| compound | space group | theory | calculated band gap [eV] |
|---|---|---|---|
| monoclinic Zr₂₄RuW₇N₄₈ | #8 | r²SCAN | 0.74 |
| BeGaSiN3 | P21 | HSE | 5.77 |